(101) α-cristobalite SiO2 bearing 4.9 NH2 groups per nm², etch step (*O)SiF3 + HF(g) + H2O(g) → *OH + H2O(g) + SiF4(g) (HF breaking the last Si-O back bond, with H2O as the proton's relay; once the site has reacted with 2 HF), periodic slab with a lateral area of 1.63 nm² by r²SCAN+rVV10 (remark: the saddle covers only a later part of the step; the surface is metastable, as it has a lower form) => outward dipole moment of the cell at the TS relative to the unreacted surface -0.52 e Å